1. Ti$_{3}$MnRh$_{2}$ (P4/mmm), neutral manganese vacancy defect, 24-atom supercell: HSE06 electronic density of states near the Fermi level (within about 0.4 eV) 0.504 states/eV per atom
2. TiAlTa2C4 (P2/m), neutral Ti-on-Al antisite, 32-atom cell: r2SCAN electronic density of states near the Fermi level (within about 0.4 eV) 0.230 states/eV per atom